stannite-type CuMn2InSe4 was studied in hybrid DFT (HSE06), where its computed minimum direct band gap equals 1.90 eV.
Within hybrid DFT (HSE06), Ra3Nb2O8 in R-3m, No. 166 is found to have a computed minimum direct band gap of 5.95 eV.
Within DFT (r2SCAN), Li2MnCl4 in C2/m is found to have a computed minimum direct band gap of 3.67 eV.
Cs2Zn3S4 in P42/mcm, No. 132 was studied in hybrid DFT (HSE06), where its computed minimum direct band gap equals 3.41 eV and its ρ_calc equals 4.19 g/cc. In the lab, Cs2Zn3S4 (Cs2Mn3S4 type, Ibam) shows a density of 4.22 g/cm³ (directly measured density).
Within DFT (r2SCAN), Na2LiCuTe2 in R3m, No. 160 is found to have a computed minimum direct band gap of 1.22 eV.
Within hybrid DFT (HSE06), KLaSiS4 in P21, No. 4 is found to have a computed minimum direct band gap of 3.69 eV.
LiMnVO4 in I-4, No. 82 was studied in r2SCAN+U, where its computed minimum direct band gap equals 3.00 eV.
CaAgBr3 in R-3m, No. 166 was studied in hybrid DFT (HSE06), where its computed minimum direct band gap equals 3.10 eV.